Calculated properties

HSE06 ΔSCF on r2SCAN geometries gives a Ti-for-Mo substitution neighboring a Cl-for-S substitution in 2H-molybdenum disulfide [P63/mmc, no. 194] (2H polytype, at the measured lattice, charge -1, atom: Cl with 1 Ti at 2.47 Å, 2 Mo at 2.47 Å and 2 S at 3.12 to 3.18 Å, part of the defect) (remark: such values missed their lab check, which had only other elements) a ΔEB(Cl 2p) relative to Cl_S (q = +1) of -1.17 eV.
r2SCAN ΔSCF gives a N-for-Se substitution neighboring a Cl-for-Se substitution in sphalerite zinc selenide (charge 0, atom: Cl with 4 Zn at 2.52 to 3.16 Å, part of the defect) (remark: such values missed their lab check, which had only other elements) a ΔEB(Cl 2p) relative to Cl_Se (q = +1) of -0.42 eV, a Cl 2p BE shift due to initial-state effects, relative to the Cl-on-Se defect at q = +1 of -0.48 eV and a final-state contribution to the Cl 2p core-level shift relative to Cl on the Se site in charge state +1 of 0.06 eV.
r2SCAN ΔSCF predicts that a Cl-for-Te substitution neighboring an Ag-for-Cd substitution in zinc-blende cadmium telluride [F-43m, no. 216] (charge 0, atom: Cl with 3 Cd at 2.75 to 2.76 Å, part of the defect) (remark: such values missed their lab check, which had only other elements) has a ΔEB(Cl 2p) relative to Cl_Te (q = +1) of -0.28 eV, a Cl 2p BE shift due to initial-state effects, relative to the Cl-on-Te defect at q = +1 of -0.37 eV and a final-state contribution to the Cl 2p core-level shift relative to Cl on the Te site in charge state +1 of 0.09 eV.